First-principles data

Calculations on the complex formed by a zinc atom occupying a cobalt lattice site and a vacancy on the cobalt sublattice (Zn$_\text{Co}$–V$_\text{Co}$) in fluorite-type CoSi$_{2}$ (in the lowest-energy configuration along its migration path) with DFT-r2SCAN (remark: not checked against measurements) yield a relaxation volume ΔV$_{rel}$ of 2.7 Å³.

With rev-vdW-DF2, we obtain for the reaction of surface-bound MoNCl$_{4}$ with one hydrogen adatom that leaves MoNCl$_{3}$ and HCl adsorbed on the Mo/N-terminated (001) face of beta-phase Mo$_{2}$N (remark: this method puts whole depositions too far uphill) an energy change of the surface reaction, each species adsorbed on its own of 0.86 eV.

With LAK on r2SCAN geometries, we obtain for an O atom (bonded to 1 In, 1 Ga and 1 Zn at 1.84 to 2.18 Å) in amorphous indium gallium zinc oxide with an atomic ratio of In:Ga:Zn = 5:1:3 (defect-free, melt-quenched sample 4) (remark: such values missed their lab check; a learned potential made the glass) a ¹⁷O quadrupole coupling constant (C_Q) of 5.07 MHz.

With PBEsol at r2SCAN's lattice, we obtain for the complex formed by a boron atom occupying an aluminum lattice site and the hydrogen interstitial (B$_\text{Al}$–H$_\text{i}$) in w-AlN (charge -1, Cs symmetry, local vibrational mode: the highest of 5, mainly a stretch of B-H) a mode frequency (harmonic) of 2313 cm^-1.

Calculations on GaN, layered hexagonal, buckling suppressed by constraint, La dopant on 16.7% of cation sites (epitaxial constraint: wurtzite-phase (0001), biaxial strain +1%, single quasirandom configuration, Ga$_{40}$La$_{8}$N$_{48}$) with r2SCAN+rVV10 yield a volume per cation site of 25.84 Å³, a c/a axial ratio of 1.593 and a mean of the two in-plane normal stresses (positive in tension) of -5.8 GPa.

Calculations on an O atom (bonded to 2 Ga and 1 Zn; 2.97 Å from the defect) at an O vacancy (charge 0; the missing O was bonded to 1 In, 2 Ga and 1 Zn; nearest metals Ga at 1.7 Å, Zn at 1.8 Å, In at 2.4 Å, Ga at 2.5 Å and Ga at 3.4 Å) in low-density amorphous InGaZnO$_{4}$ (5.53 g/cm³) with HSE06 on r2SCAN geometries (remark: such values missed their lab check; a learned potential made the glass) yield a ¹⁷O quadrupole coupling constant (C_Q) of 5.97 MHz.

Calculations on self-trapped holes (a peroxide at charge +2) in amorphous In-Ga-Zn oxide (In:Ga:Zn = 4:2:3) (on atoms within a few Å of an O site at the top of the valence band, originally bonded to Zn at 1.90 Å, In at 2.04 Å, In at 2.17 Å) with DD-PBE0 (remark: a learned potential made the glass; not checked against measurements, and a related check on crystals missed; a single hole may be bound too weakly; one site in one model) yield an effective two-electron correlation energy (U_eff) of -0.83 eV.

Calculations on the reaction ScCl3* → Sc vacancy + ScCl3(g) at a top Sc atom (originally bonded to 5 F) on ScF3(100) at its fivefold site (1.62 nm² cell) with RPBE//r2SCAN+rVV10 (remark: not checked against measurements; a state may be metastable; the vacancy's form may be peculiar to r2SCAN+rVV10) yield an energy to desorb the etch product of 3.22 eV.

Calculations on the reaction Ru(EtCp)(dmpd)(g) + 2 CH3OH(g) → Ru(s) + 7 C2H4(g) + 2 CO(g) (dmpd: 2,4-dimethylpentadienyl) with ωB97M(2) with measured sublimation enthalpies (remark: the same calculation in ωB97M-V missed its lab check) yield a ΔH$_{rxn}$(298 K) of 4.96 eV.

With rev-vdW-DF2, we obtain for Al-doped Rh(110) (one substitutional dopant, site 4.0 Å below the surface) an Al z-coordinate relative to the top atoms of the clean slab (positive towards vacuum) of -3.91 Å, a deviation of the aluminum atom from the regular lattice position of 0.04 Å, a minimum Al–Rh interatomic distance of 2.66 Å, an atoms-in-molecules (AIM) charge of aluminum of 1.98 e and a maximum host-atom displacement Δr$_{max}$ of 0.04 Å.

Calculations on wurtzite AlN with Zn on 16.7% of the cation sites and Hf on 16.7% of the cation sites ((0001) film at -2% biaxial strain, one quasi-random Al32Zn8Hf8N48 cell) with DFT (LDA) (remark: not checked against measurements) yield an a-axis lattice constant of 3.129 Å and a c-axis lattice parameter of 5.105 Å.

Calculations on an In atom (bonded to 5 O; 2.02 Å from the defect) at an O vacancy (charge +2; the missing O was bonded to 4 In; nearest metals In at 2.0 Å, In at 2.1 Å, In at 2.3 Å, In at 2.6 Å and In at 3.4 Å) in amorphous indium-zinc oxide (2:1 In:Zn) with DFT-r2SCAN (remark: not checked against measurements; a learned potential made the glass; without the cell's charged background, about 0.2 eV higher per unit of positive charge; with the core hole its sign may differ) yield an initial-state contribution to the In 1s binding energy shift from the average over In atoms in the defect-free film of -0.10 eV and an In 1s BE shift (initial state only, same atom, defective minus pristine) of 0.16 eV.

With B2GP-PLYP-D3(BJ)//ωB97X-D3(BJ), we obtain for gaseous Ir(N2)⁺ (triplet, cation of: (dinitrogen)iridium) (remark: the singlet is spin-contaminated, so the true gap is probably about twice this) a relative electronic energy of the singlet (triplet = 0) of 0.26 eV.

Calculations on the gas-phase abstraction WH2Cp2 + OH → WHCp2 + H2O with ωB97X-D3(BJ) yield a reacting W-H bond length in reactant 1 of 1.70 Å, a Mayer bond order of the reacting W-H bond in the first reactant of 0.90 and a Hirshfeld charge of W in the first reactant of 0.17 e.

Calculations on a fluorine atom occupying a tellurium lattice site (F$_\text{Te}$) in rhombohedral Sb$_{2}$Te$_{3}$ (3a site, CN = 6 (Sb), d$_{avg}$ = 3.16 Å) with DD-RSH-CAM (remark: a charge may not be stable; this method missed its lab check) yield a highest stable defect charge state of 1 e and a lowest stable charge state of -1 e.

With PBEsol on rescaled r2SCAN geometries, we obtain for IrAl in No. 221 (remark: not checked against measurements) an area-normalized bulk ballistic conductance G$_{bal}$/A along [011] at 300 K of 0.321 ×10¹⁵ S/m².